Calculations on the (11-1) facet of Pb3(PO4)2 (lead(II) phosphate) in #15 (outermost layer O, subsurface PbO3, from the bulk band edges) with DFT-HSE06 yield a valence band maximum below the vacuum level of 7.50 eV.

Calculations on the (010) surface of BaCaZnP2 in Cmc21 (ending in Ba over P, from the bulk band edges) with DFT-HSE06 yield a valence band maximum below the vacuum level of 2.58 eV.

With DFT-HSE06, we obtain for the (112) surface of Ba3Cu2O5 in Immm (ending in half a plane of BaO over Cu, from the bulk band edges) a valence band maximum below the vacuum level of 4.53 eV.

With DFT-r2SCAN, we obtain for the (201) facet of Li2MgBr4 in #65 (outermost layer Li2MgBr4, subsurface Li2MgBr4, from the bulk band edges) a valence band maximum below the vacuum level of 7.15 eV.